Computed values

| Crystal | Space group | System | Theory | Remark | Result |
|---|---|---|---|---|---|
| Ge5Si11 | P1 | electrons | r2SCAN + SOC | The undoped crystal's own electrons and holes change the coefficient by 10 μV/K or more up to 10¹⁹ per cm³ at 900 K, and the second set's often at heavier doping and lower temperature too. Those values hang on the gap, and on giving electrons and holes the same relaxation time. r2SCAN usually makes a gap too narrow. HSE06 gives these bands a gap of 1.03 eV | S at carrier concentration 1e+18 cm⁻³ and T = 600 K -586 uV/K; S at carrier concentration 1e+19 cm⁻³ and T = 600 K -395 uV/K; S at carrier concentration 1e+20 cm⁻³ and T = 600 K -205 uV/K; S at carrier concentration 1e+21 cm⁻³ and T = 600 K -69 uV/K |
| PrAuSn | P63mc | electrons | HSE06 hybrid DFT | - | S at carrier concentration 1e+18 cm⁻³ and T = 600 K -20 uV/K; S at carrier concentration 1e+19 cm⁻³ and T = 600 K -21 uV/K; S at carrier concentration 1e+20 cm⁻³ and T = 600 K -30 uV/K; S at carrier concentration 1e+21 cm⁻³ and T = 600 K -59 uV/K |
| Ga8As7P | #216 | p-type conduction | r2SCAN + SOC | - | S at carrier concentration 1e+18 cm⁻³ and T = 600 K 553 uV/K; S at carrier concentration 1e+19 cm⁻³ and T = 600 K 357 uV/K; S at carrier concentration 1e+20 cm⁻³ and T = 600 K 184 uV/K; S at carrier concentration 1e+21 cm⁻³ and T = 600 K 76 uV/K |
| Zn6Ba3Si4TeO20 | #12 | p-type conduction | r2SCAN + SOC | - | S at carrier concentration 1e+18 cm⁻³ and T = 600 K 723 uV/K; S at carrier concentration 1e+19 cm⁻³ and T = 600 K 524 uV/K; S at carrier concentration 1e+20 cm⁻³ and T = 600 K 326 uV/K; S at carrier concentration 1e+21 cm⁻³ and T = 600 K 125 uV/K |
| Mg4Se3S | Pmn21 | electrons | HSE06 + SOC | - | S at carrier concentration 1e+18 cm⁻³ and T = 600 K -391 uV/K; S at carrier concentration 1e+19 cm⁻³ and T = 600 K -202 uV/K; S at carrier concentration 1e+20 cm⁻³ and T = 600 K -65 uV/K |
| RhGaF6 | #148 | p-type conduction | HSE06 + SOC | The holes are so heavy that they may hop rather than move in bands, which the calculation assumes | S at carrier concentration 1e+18 cm⁻³ and T = 600 K 859 uV/K; S at carrier concentration 1e+19 cm⁻³ and T = 600 K 660 uV/K; S at carrier concentration 1e+20 cm⁻³ and T = 600 K 462 uV/K; S at carrier concentration 1e+21 cm⁻³ and T = 600 K 260 uV/K |
| layered perovskite Nb2Sr2O7 | #36 | p-type conduction | r2SCAN + SOC | - | S at carrier concentration 1e+18 cm⁻³ and T = 600 K 769 uV/K; S at carrier concentration 1e+19 cm⁻³ and T = 600 K 571 uV/K; S at carrier concentration 1e+20 cm⁻³ and T = 600 K 373 uV/K; S at carrier concentration 1e+21 cm⁻³ and T = 600 K 182 uV/K |
| Rh2SrGe2 | #139 | p-type conduction | r2SCAN + SOC | The undoped crystal's own electrons and holes change the coefficient by 10 μV/K or more up to 10²¹ per cm³ at 300 K, up to 10²¹ at 600 K and up to 10²¹ at 900 K, and the second set's often at heavier doping and lower temperature too. Those values, of which some even have their sign reversed, hang on the overlap, and on giving electrons and holes the same relaxation time | S at carrier concentration 1e+18 cm⁻³ and T = 600 K -2 uV/K; S at carrier concentration 1e+19 cm⁻³ and T = 600 K -2 uV/K; S at carrier concentration 1e+20 cm⁻³ and T = 600 K -2 uV/K; S at carrier concentration 1e+21 cm⁻³ and T = 600 K -3 uV/K |
| AgXe2F10P | #140 | negative charge carriers (e⁻) | r2SCAN + SOC | - | S at carrier concentration 1e+18 cm⁻³ and T = 600 K -697 uV/K; S at carrier concentration 1e+19 cm⁻³ and T = 600 K -499 uV/K; S at carrier concentration 1e+20 cm⁻³ and T = 600 K -305 uV/K; S at carrier concentration 1e+21 cm⁻³ and T = 600 K -132 uV/K |
| U3CaK4O12 | #229 | negative charge carriers (e⁻) | r2SCAN + SOC | The undoped crystal's own electrons and holes change the coefficient by 10 μV/K or more up to 10¹⁸ per cm³ at 900 K, and the second set's often at heavier doping and lower temperature too. Those values hang on the gap, and on giving electrons and holes the same relaxation time. r2SCAN usually makes a gap too narrow; The electrons are so heavy that they may hop rather than move in bands, which the calculation assumes | S at carrier concentration 1e+18 cm⁻³ and T = 600 K -844 uV/K; S at carrier concentration 1e+19 cm⁻³ and T = 600 K -646 uV/K; S at carrier concentration 1e+20 cm⁻³ and T = 600 K -448 uV/K; S at carrier concentration 1e+21 cm⁻³ and T = 600 K -252 uV/K |
| CrKO3Cl | #14 | negative charge carriers (e⁻) | r2SCAN + SOC | The electrons are so heavy that they may hop rather than move in bands, which the calculation assumes | S at carrier concentration 1e+18 cm⁻³ and T = 600 K -827 uV/K; S at carrier concentration 1e+19 cm⁻³ and T = 600 K -629 uV/K; S at carrier concentration 1e+20 cm⁻³ and T = 600 K -431 uV/K; S at carrier concentration 1e+21 cm⁻³ and T = 600 K -235 uV/K |
| ZnPo | #216 | negative charge carriers (e⁻) | r2SCAN + SOC | The undoped crystal's own electrons and holes change the coefficient by 10 μV/K or more up to 10¹⁸ per cm³ at 300 K, up to 10¹⁸ at 600 K and up to 10¹⁹ at 900 K, and the second set's often at heavier doping and lower temperature too. Those values hang on the gap, and on giving electrons and holes the same relaxation time. r2SCAN can close a real gap. HSE06 gives these bands no gap | S at carrier concentration 1e+18 cm⁻³ and T = 600 K -67 uV/K; S at carrier concentration 1e+19 cm⁻³ and T = 600 K -87 uV/K |
| BaSr3Bi4O12 | P1 | holes | r2SCAN + SOC | The undoped crystal's own electrons and holes change the coefficient by 10 μV/K or more up to 10¹⁸ per cm³ at 600 K and up to 10¹⁹ at 900 K, and the second set's often at heavier doping and lower temperature too. Those values, of which some even have their sign reversed, hang on the gap, and on giving electrons and holes the same relaxation time. r2SCAN usually makes a gap too narrow. HSE06 gives these bands a gap of 0.96 eV | S at carrier concentration 1e+18 cm⁻³ and T = 600 K 348 uV/K; S at carrier concentration 1e+19 cm⁻³ and T = 600 K 503 uV/K; S at carrier concentration 1e+20 cm⁻³ and T = 600 K 313 uV/K; S at carrier concentration 1e+21 cm⁻³ and T = 600 K 127 uV/K |
| ZnNdSbO | #129 | p-type conduction | HSE06 hybrid DFT | - | S at carrier concentration 1e+18 cm⁻³ and T = 600 K 668 uV/K; S at carrier concentration 1e+19 cm⁻³ and T = 600 K 470 uV/K; S at carrier concentration 1e+20 cm⁻³ and T = 600 K 274 uV/K; S at carrier concentration 1e+21 cm⁻³ and T = 600 K 89 uV/K |
| GaLiSi2O6 clinopyroxene | #15 | p-type conduction | HSE06 + SOC | - | S at carrier concentration 1e+18 cm⁻³ and T = 600 K 792 uV/K; S at carrier concentration 1e+19 cm⁻³ and T = 600 K 594 uV/K; S at carrier concentration 1e+20 cm⁻³ and T = 600 K 396 uV/K; S at carrier concentration 1e+21 cm⁻³ and T = 600 K 200 uV/K |
| ZnCdTe2 | #160 | negative charge carriers (e⁻) | HSE06 + SOC | - | S at carrier concentration 1e+18 cm⁻³ and T = 600 K -309 uV/K; S at carrier concentration 1e+19 cm⁻³ and T = 600 K -136 uV/K; S at carrier concentration 1e+20 cm⁻³ and T = 600 K -46 uV/K |
| Y3GaC | Pm-3m | holes | r2SCAN + SOC | The undoped crystal's own electrons and holes change the coefficient by 10 μV/K or more up to 10²⁰ per cm³ at 300 K, up to 10²⁰ at 600 K and up to 10²¹ at 900 K, and the second set's often at heavier doping and lower temperature too. Those values, of which some even have their sign reversed, hang on the overlap, and on giving electrons and holes the same relaxation time. r2SCAN can close a real gap. HSE06 gives these bands no gap | S at carrier concentration 1e+18 cm⁻³ and T = 600 K -20 uV/K; S at carrier concentration 1e+19 cm⁻³ and T = 600 K -17 uV/K; S at carrier concentration 1e+20 cm⁻³ and T = 600 K 17 uV/K; S at carrier concentration 1e+21 cm⁻³ and T = 600 K 97 uV/K |
| C7H9N2NaO6 | P-1 | holes | r2SCAN + SOC | The undoped crystal's own electrons and holes change the coefficient by 10 μV/K or more up to 10¹⁸ per cm³ at 900 K, and the second set's often at heavier doping and lower temperature too. Those values hang on the gap, and on giving electrons and holes the same relaxation time. r2SCAN usually makes a gap too narrow. HSE06 gives these bands a gap of 2.17 eV; The holes are so heavy that they may hop rather than move in bands, which the calculation assumes | S at carrier concentration 1e+18 cm⁻³ and T = 600 K 744 uV/K; S at carrier concentration 1e+19 cm⁻³ and T = 600 K 545 uV/K; S at carrier concentration 1e+20 cm⁻³ and T = 600 K 346 uV/K; S at carrier concentration 1e+21 cm⁻³ and T = 600 K 141 uV/K |
| CsPrS2 | R-3m | holes | r2SCAN + SOC | - | S at carrier concentration 1e+18 cm⁻³ and T = 600 K 712 uV/K; S at carrier concentration 1e+19 cm⁻³ and T = 600 K 515 uV/K; S at carrier concentration 1e+20 cm⁻³ and T = 600 K 325 uV/K; S at carrier concentration 1e+21 cm⁻³ and T = 600 K 172 uV/K |
| stibnite Sb2S3 | #62 | p-type conduction | HSE06 + SOC | - | S at carrier concentration 1e+18 cm⁻³ and T = 600 K 639 uV/K; S at carrier concentration 1e+19 cm⁻³ and T = 600 K 443 uV/K; S at carrier concentration 1e+20 cm⁻³ and T = 600 K 261 uV/K; S at carrier concentration 1e+21 cm⁻³ and T = 600 K 118 uV/K |
| cubic Mg3N2 | - | negative charge carriers (e⁻) | r2SCAN + SOC | - | S at carrier concentration 1e+18 cm⁻³ and T = 600 K -388 uV/K; S at carrier concentration 1e+19 cm⁻³ and T = 600 K -199 uV/K; S at carrier concentration 1e+20 cm⁻³ and T = 600 K -65 uV/K |
| SnBi4S7 | #164 | negative charge carriers (e⁻) | r2SCAN + SOC | The undoped crystal's own electrons and holes change the coefficient by 10 μV/K or more up to 10¹⁸ per cm³ at 300 K, up to 10¹⁹ at 600 K and up to 10¹⁹ at 900 K, and the second set's often at heavier doping and lower temperature too. Those values hang on the gap, and on giving electrons and holes the same relaxation time. r2SCAN usually makes a gap too narrow. HSE06 gives these bands a gap of 0.50 eV | S at carrier concentration 1e+18 cm⁻³ and T = 600 K -145 uV/K; S at carrier concentration 1e+19 cm⁻³ and T = 600 K -168 uV/K; S at carrier concentration 1e+20 cm⁻³ and T = 600 K -84 uV/K |
| ScAuBaSe3 | #11 | p-type conduction | r2SCAN + SOC | The undoped crystal's own electrons and holes change the coefficient by 10 μV/K or more up to 10¹⁹ per cm³ at 600 K and up to 10²⁰ at 900 K, and the second set's often at heavier doping and lower temperature too. Those values, of which some even have their sign reversed, hang on the gap, and on giving electrons and holes the same relaxation time. r2SCAN usually makes a gap too narrow. HSE06 gives these bands a gap of 0.87 eV | S at carrier concentration 1e+18 cm⁻³ and T = 600 K 90 uV/K; S at carrier concentration 1e+19 cm⁻³ and T = 600 K 331 uV/K; S at carrier concentration 1e+20 cm⁻³ and T = 600 K 176 uV/K; S at carrier concentration 1e+21 cm⁻³ and T = 600 K 35 uV/K |
| NdBr3 | #63 | p-type conduction | HSE06 hybrid DFT | - | S at carrier concentration 1e+18 cm⁻³ and T = 600 K 627 uV/K; S at carrier concentration 1e+19 cm⁻³ and T = 600 K 430 uV/K; S at carrier concentration 1e+20 cm⁻³ and T = 600 K 238 uV/K; S at carrier concentration 1e+21 cm⁻³ and T = 600 K 93 uV/K |
| CuTmGe | #194 | negative charge carriers (e⁻) | HSE06 hybrid DFT | - | S at carrier concentration 1e+18 cm⁻³ and T = 600 K -21 uV/K; S at carrier concentration 1e+19 cm⁻³ and T = 600 K -21 uV/K; S at carrier concentration 1e+20 cm⁻³ and T = 600 K -21 uV/K; S at carrier concentration 1e+21 cm⁻³ and T = 600 K -22 uV/K |
| CdCu2GeS4 | #121 | p-type conduction | HSE06 + SOC | - | S at carrier concentration 1e+18 cm⁻³ and T = 600 K 690 uV/K; S at carrier concentration 1e+19 cm⁻³ and T = 600 K 492 uV/K; S at carrier concentration 1e+20 cm⁻³ and T = 600 K 297 uV/K; S at carrier concentration 1e+21 cm⁻³ and T = 600 K 122 uV/K |
| ZnHgTe2 | #115 | p-type conduction | HSE06 + SOC | - | S at carrier concentration 1e+18 cm⁻³ and T = 600 K 504 uV/K; S at carrier concentration 1e+19 cm⁻³ and T = 600 K 317 uV/K; S at carrier concentration 1e+20 cm⁻³ and T = 600 K 160 uV/K; S at carrier concentration 1e+21 cm⁻³ and T = 600 K 52 uV/K |
| MoMg3O6 | #146 | negative charge carriers (e⁻) | HSE06 + SOC | - | S at carrier concentration 1e+18 cm⁻³ and T = 600 K -805 uV/K; S at carrier concentration 1e+19 cm⁻³ and T = 600 K -607 uV/K; S at carrier concentration 1e+20 cm⁻³ and T = 600 K -408 uV/K; S at carrier concentration 1e+21 cm⁻³ and T = 600 K -214 uV/K |
| K2La2Ti3O10 | I4/mmm | electrons | r2SCAN + SOC | - | S at carrier concentration 1e+18 cm⁻³ and T = 600 K -531 uV/K; S at carrier concentration 1e+19 cm⁻³ and T = 600 K -333 uV/K; S at carrier concentration 1e+20 cm⁻³ and T = 600 K -138 uV/K; S at carrier concentration 1e+21 cm⁻³ and T = 600 K -55 uV/K |
| Pt2BaP3 | #14 | p-type conduction | r2SCAN + SOC | The undoped crystal's own electrons and holes change the coefficient by 10 μV/K or more up to 10¹⁸ per cm³ at 300 K, up to 10²⁰ at 600 K and up to 10²⁰ at 900 K, and the second set's often at heavier doping and lower temperature too. Those values hang on the gap, and on giving electrons and holes the same relaxation time. r2SCAN usually makes a gap too narrow. HSE06 gives these bands a gap of 0.46 eV | S at carrier concentration 1e+18 cm⁻³ and T = 600 K 43 uV/K; S at carrier concentration 1e+19 cm⁻³ and T = 600 K 122 uV/K; S at carrier concentration 1e+20 cm⁻³ and T = 600 K 214 uV/K; S at carrier concentration 1e+21 cm⁻³ and T = 600 K 91 uV/K |
| BiTeCl | #186 | negative charge carriers (e⁻) | HSE06 + SOC | - | S at carrier concentration 1e+18 cm⁻³ and T = 600 K -427 uV/K; S at carrier concentration 1e+19 cm⁻³ and T = 600 K -236 uV/K; S at carrier concentration 1e+20 cm⁻³ and T = 600 K -94 uV/K |
| TiZr3Ba4O12 | #107 | p-type conduction | HSE06 + SOC | - | S at carrier concentration 1e+18 cm⁻³ and T = 600 K 803 uV/K; S at carrier concentration 1e+19 cm⁻³ and T = 600 K 604 uV/K; S at carrier concentration 1e+20 cm⁻³ and T = 600 K 406 uV/K; S at carrier concentration 1e+21 cm⁻³ and T = 600 K 212 uV/K |